According to optB88-vdW//rev-vdW-DF2, the dissociation step H₂(a) → 2 H(a) over Mo(110) with a Cp ligand density of 2.3 nm⁻² (lateral cell area: 1.75 nm²) (remark: the same calculation in rev-vdW-DF2 missed its lab check on clean surfaces' barriers) has an activation energy of the reverse reaction from the separately adsorbed products of 0.94 eV and an energy of the activated complex relative to the reactant in the gas phase of -0.39 eV.